crystal	symmetry	method	K0 [GPa]
AlTeS3	No. 14	r2SCAN+rVV10	22